formula & space group & case & functional & remark & result \\
\hline
Gd2Si2O7 & P-1 & (010) surface, ending in O (out of 3 O) over O, 2 O (out of 3 O) and Si & r2SCAN & - & filled surface-state position with respect to the VB maximum 0.33 eV; offset of the empty surface band minimum below the bulk CBM 0.21 eV; mean tensile surface stress (τ$_{11}$ + τ$_{22}$)/2 1.6 N/m \\
rhombohedral CaSnO$_3$ (01$\bar{1}$2) & No. 148 & top layer O, then O and Ca & r2SCAN & - & filled surface-state position with respect to the VB maximum 0.42 eV; offset of the empty surface band minimum below the bulk CBM 0.18 eV; mean tensile surface stress (τ$_{11}$ + τ$_{22}$)/2 0.8 N/m \\
orthorhombic KCdCl$_3$ (001) & No. 62 & top layer Cl, then K & r2SCAN+rVV10 & - & filled surface-state position with respect to the VB maximum 0.12 eV; mean tensile surface stress (τ$_{11}$ + τ$_{22}$)/2 -0.1 N/m \\
BaLaAgS3 & Cmcm & (001) surface, ending in half a plane of BaAgS over S & r2SCAN+rVV10 & - & filled surface-state position with respect to the VB maximum 0.27 eV; mean tensile surface stress (τ$_{11}$ + τ$_{22}$)/2 -0.1 N/m \\
Sr6Al7O16F & I-42d & (110) surface, ending in O (out of AlO) over half a plane of Al2O4, Al, O, SrO2, Al (out of AlO) and Sr & r2SCAN & - & filled surface-state position with respect to the VB maximum 1.12 eV; mean tensile surface stress (τ$_{11}$ + τ$_{22}$)/2 1.4 N/m \\
triclinic SmBO$_3$ (010) & No. 2 & top layer O, then O and SmB & r2SCAN & 4f levels left out & filled surface-state position with respect to the VB maximum 0.52 eV; mean tensile surface stress (τ$_{11}$ + τ$_{22}$)/2 1.4 N/m \\
tetragonal Bi$_2$O$_3$ (110) & No. 114 & top layer O, then Bi & r2SCAN & - & filled surface-state position with respect to the VB maximum 0.16 eV; mean tensile surface stress (τ$_{11}$ + τ$_{22}$)/2 0.0 N/m \\
orthorhombic CaRuO$_4$ (001) & No. 60 & top layer O, then O & r2SCAN & - & filled surface-state position with respect to the VB maximum 0.27 eV; mean tensile surface stress (τ$_{11}$ + τ$_{22}$)/2 1.9 N/m \\
Cu3Ga2(SeO3)6 & P21/c & (001) surface, ending in O (out of SeO) over half a plane of O, Se (out of SeO) and 2 O & r2SCAN & - & filled surface-state position with respect to the VB maximum 0.30 eV; mean tensile surface stress (τ$_{11}$ + τ$_{22}$)/2 0.1 N/m \\
Cs2Ge2Se5 & C2/c & (010) surface, ending in Se over 2 Se & r2SCAN+rVV10 & - & filled surface-state position with respect to the VB maximum 0.18 eV; mean tensile surface stress (τ$_{11}$ + τ$_{22}$)/2 0.1 N/m \\
orthorhombic PtSnS (010) & No. 29 & top layer S, then Pt & r2SCAN & - & filled surface-state position with respect to the VB maximum 0.14 eV; mean tensile surface stress (τ$_{11}$ + τ$_{22}$)/2 0.3 N/m \\
monoclinic Ba$_2$ErCl$_7$ (001) & No. 14 & top layer Cl, then Ba, Cl and Cl & r2SCAN+rVV10 & 4f levels left out & filled surface-state position with respect to the VB maximum 0.33 eV; mean tensile surface stress (τ$_{11}$ + τ$_{22}$)/2 0.5 N/m \\
triclinic Pd(AsF$_6$)$_2$ (01$\bar{2}$) & No. 2 & top layer 2 F, then 4 F & r2SCAN+rVV10 & - & filled surface-state position with respect to the VB maximum 0.17 eV; mean tensile surface stress (τ$_{11}$ + τ$_{22}$)/2 0.1 N/m \\
low clinoenstatite MgSiO$_3$ (110) & - & top layer 2 O, then 2 Mg & r2SCAN & - & filled surface-state position with respect to the VB maximum 0.68 eV; mean tensile surface stress (τ$_{11}$ + τ$_{22}$)/2 1.2 N/m \\
tetragonal CaMoO$_4$ (101) & No. 141 & top layer O, then Mo, O and 2 O & r2SCAN & - & filled surface-state position with respect to the VB maximum 0.92 eV; mean tensile surface stress (τ$_{11}$ + τ$_{22}$)/2 0.3 N/m \\
orthorhombic Bi$_2$CoO$_3$(SO$_4$) & No. 57 & (010) facet, top layer half a layer of O, then Co & r2SCAN+U+rVV10 & - & filled surface-state position with respect to the VB maximum 0.19 eV; mean tensile surface stress (τ$_{11}$ + τ$_{22}$)/2 -0.5 N/m \\
orthorhombic Sr$_5$Zr$_3$F$_{22}$ (011) & No. 18 & top layer F, then 2 F, F and F & r2SCAN & - & filled surface-state position with respect to the VB maximum 0.27 eV; mean tensile surface stress (τ$_{11}$ + τ$_{22}$)/2 1.3 N/m \\
hexagonal NH$_4$In(HPO$_3$)$_2$ (10$\bar{1}$0) & No. 186 & top layer half a layer of H$_2$P$_2$, then O & r2SCAN+rVV10 & - & filled surface-state position with respect to the VB maximum 0.95 eV; offset of the empty surface band minimum below the bulk CBM 1.89 eV; mean tensile surface stress (τ$_{11}$ + τ$_{22}$)/2 0.6 N/m \\
monoclinic Sb$_4$Se$_3$S$_3$ (10$\bar{1}$) & No. 11 & top layer Se, then Se & r2SCAN+rVV10 & - & filled surface-state position with respect to the VB maximum 0.12 eV; mean tensile surface stress (τ$_{11}$ + τ$_{22}$)/2 0.2 N/m \\
monticellite (CaMgSiO4) & Pnma & (110) surface, ending in SiO over 2 O and O & r2SCAN & - & filled surface-state position with respect to the VB maximum 0.95 eV; offset of the empty surface band minimum below the bulk CBM 0.52 eV; mean tensile surface stress (τ$_{11}$ + τ$_{22}$)/2 -0.3 N/m \\
monoclinic Nd$_3$Si$_2$S$_8$Br (110) & No. 15 & top layer half a layer of Br, then Nd & r2SCAN & 4f levels left out & filled surface-state position with respect to the VB maximum 0.32 eV; offset of the empty surface band minimum below the bulk CBM 0.20 eV; mean tensile surface stress (τ$_{11}$ + τ$_{22}$)/2 0.0 N/m \\
monoclinic Ba$_3$Al$_2$Se$_6$ (001) & No. 15 & top layer Ba, then Se & r2SCAN+rVV10 & - & filled surface-state position with respect to the VB maximum 0.27 eV; mean tensile surface stress (τ$_{11}$ + τ$_{22}$)/2 0.3 N/m \\
wolframite-type InTaO$_4$ (001) & - & top layer O, then O and InTa & r2SCAN & - & filled surface-state position with respect to the VB maximum 0.60 eV; offset of the empty surface band minimum below the bulk CBM 0.33 eV; mean tensile surface stress (τ$_{11}$ + τ$_{22}$)/2 1.3 N/m \\
wollastonite (CaSiO$_3$) & No. 2 & (001) facet, top layer O, then Ca and SiO & r2SCAN & - & filled surface-state position with respect to the VB maximum 0.43 eV; offset of the empty surface band minimum below the bulk CBM 0.26 eV; mean tensile surface stress (τ$_{11}$ + τ$_{22}$)/2 0.5 N/m \\